First-principles data

When the (100) surface plane of monoclinic ZrSi₂O₆ in C2/c, No. 15 (terminated by 2 O over Si and O, from the bulk band edges) is calculated with r2SCAN, the electron affinity (EA) is 3.17 eV.